Crystal & Space group & Case & Method & Electron effective mass m* [m0] \\
\hline
AlB3N4 & #38 & under 0.5 GPa pressure & rVV10 & 0.87 \\